Simulation summary

At the r2SCAN with HSE06 band edges level, a Mg(La) center in H-lanthanum orthoborate (P21/m, No. 11) (remark: further charges may be stable) shows a zero-phonon line for electron capture in charge state 0 of 4.99 eV, a reorganisation energy λ for electron capture by a centre of charge 0 of 1.58 eV, an average phonon energy ⟨ħω⟩ for electron trapping at a defect of charge 0 of 75 meV, a configuration-coordinate crossing-point barrier for electron capture by the 0 charge state of 1.84 eV, a PL peak position for radiative electron capture by the 0 charge state of 3.41 eV and a PL FWHM (300 K, electron capture, initial charge 0) of 0.85 eV.
At the r2SCAN+rVV10 with HSE06 band edges level, a Eu(Mg) center in Mg3Te2Se (Cc, No. 9) (crystallographic site 4a located at 0, 0.07, 0) shows a zero-phonon line for electron capture in charge state +1 of 2.57 eV, a reorganisation energy λ for electron capture by a centre of charge +1 of 0.13 eV, a PL peak position for radiative electron capture by the +1 charge state of 2.44 eV and a PL FWHM (300 K, electron capture, initial charge +1) of 0.20 eV.